At the PET-OMAD-S+D3(BJ) (machine-learned potential) level, orthorhombic Cd$_{3}$ZnTeSe$_{3}$ (space group Amm2) shows a bulk modulus of 56 GPa.